According to PBEsol on HSE06 geometries, the Y vacancy (V_Y) in bixbyite yttria (charge +2, spin 3/2, on the Y site with 6 O at a mean 2.28 Å, about C2 symmetry, nucleus: Y with 6 O at 2.23 to 2.32 Å, 2.28 Å from the atom with the most spin, mean of 2 alike) (remark: the state is in doubt; the ground state is unsure; the isotropic part lacks core polarization) has a ⁸⁹Y isotropic hyperfine coupling constant of 1.65 MHz and an axial component b of the ⁸⁹Y hyperfine tensor (where A∥ = a + 2b) of -0.29 MHz.
According to r2SCAN on HSE06 geometries, substitutional Y on the Al site (Y_Al) in corundum (aluminum oxide) (charge +1, spin 1/2, about C1 symmetry, nucleus: Y with 8 O at 2.06 to 3.07 Å, part of the defect, 4.19 Å from the atom with the most spin) (remark: the isotropic part lacks core polarization) has a ⁸⁹Y isotropic hyperfine coupling constant of -7.07 MHz and an axial component b of the ⁸⁹Y hyperfine tensor (where A∥ = a + 2b) of -3.81 MHz.